{"formula": "rhombohedral As1 Ga1 S1 Zn1", "sg": "R3m, #160", "xc": "HSE", "theoretical Eg (direct) [eV]": 1.92}